- OH-terminated amorphous HfO2 (6.7 OH nm⁻²), reaction Hf(NMe2)4 → HfC8H24N4(H)* (in which the surface's O-H bond parts, with what it took from the surface in brackets; Hf(NMe2)4 = tetrakis(dimethylamido)hafnium) at a full inhibitor layer of 1-octanethiol (bound by OctSH + OH* → C8H17S* + H2O; 4.2 per nm²), supercell area of 1.19 nm²: optB88-vdW//r2SCAN+rVV10 (remark: not checked against measurements; from a constrained structure, not a true saddle; one patch of a glass that a learned potential made) transition-state energy referenced to the reactants at infinite separation 3.16 eV, reaction barrier from the adsorbed state 4.07 eV
- bare Ru(0001) slab, reaction [C5H6O2]H* + CoCp2 → [C5H6O2]Co(C5H5)* + CpH (CoCp2 = bis(cyclopentadienyl)cobalt) at a full inhibitor layer of acetylacetone (enol) (bound by Hacac → C5H7O2* + ½ H2; 2.5 per nm²), supercell area 1.57 nm², p_gas = 10 Pa: transition-state theory on r2SCAN+rVV10 (remark: not checked against measurements; with estimated vibrations) log10 of the first-order pre-exponential factor for reaction of the adsorbed species in s⁻¹ at 250 °C 11.7, log k (base 10, k in s⁻¹) for the surface reaction from the adsorbed state at 250 °C -6.1
- bare TiN(100) surface, reaction MoCl5 → MoCl4* + Cl* at a full inhibitor layer of ethanethiol (bound by EtSH → C2H5S* + ½ H2; 5.0 per nm²), less one molecule per cell,, supercell area of 1.78 nm²: rev-vdW-DF2//r2SCAN+rVV10 (remark: not checked against measurements; from a constrained structure, not a true saddle) transition-state energy referenced to the reactants at infinite separation -2.25 eV, reaction barrier from the adsorbed state 0.79 eV, change in transition-state energy due to the inhibitor (inhibited − uninhibited, most favorable site on each) 2.58 eV
- OH-terminated amorphous SiO2 (4.1 OH nm⁻²), reaction O-H* + SiH2I2 → O-SiHI2* + H2 at a full inhibitor layer of (dimethylamino)trimethylsilane (bound by SiMe3(NMe2) + H* → SiC3H9* + C2H7N; 2.8 per nm²), less one molecule per cell,, supercell area of 1.45 nm²: r2SCAN+rVV10 (remark: an unconfirmed saddle; one patch of a glass that a learned potential made; the slab has a lower form) qB(reacting Si, TS) from Bader charge analysis 2.60 e
- bare W(110) slab, reaction Ru(tmm)(CO)3 → Ru(tmm)(CO)3* (between the inhibitors; Ru(tmm)(CO)3 = tricarbonyl(trimethylenemethane)ruthenium) at a full inhibitor layer of butanal (bound by butanal → C4H7O* + ½ H2; 4.0 per nm²), less one molecule per cell,, supercell area 1.48 nm², p_gas = 10 Pa: transition-state theory on rev-vdW-DF2//r2SCAN+rVV10 (remark: not checked against measurements; from a constrained structure, not a true saddle; the inhibitors move aside, over an unknown barrier; the top may be a constrained point on the way into the layer; the top may be too high; with estimated vibrations) log k (base 10, k in s⁻¹) for the surface reaction from the adsorbed state at 250 °C 0.7
- bare Cu(111) slab, reaction CoCp(CO)2 → Co(CO)2* + C5H5* (CoCp(CO)2 = dicarbonyl(cyclopentadienyl)cobalt) at a full inhibitor layer of butanethiol (bound by BuSH → C4H9S* + ½ H2; 6.1 per nm²), supercell area of 1.48 nm²: optB88-vdW//r2SCAN+rVV10 (remark: not checked against measurements; a structure isn't fully relaxed; from a constrained structure, not a true saddle; the inhibitors move aside, over an unknown barrier) transition-state energy referenced to the reactants at infinite separation 6.17 eV, reaction barrier from the adsorbed state 6.69 eV, change in transition-state energy due to the inhibitor (inhibited − uninhibited, most favorable site on each) 6.56 eV